We ran r2SCAN+rVV10 on tetragonal (P42/nmc) ZrO2 with La on 6.25% of the cation sites, compensating vacancies on 1.56% of the O sites and uncompensated vacancies on 3.12% of the O sites (stress-free, one quasi-random Zr30La2O61 cell) and found that its Q_Bader(O), mean is -1.35 e.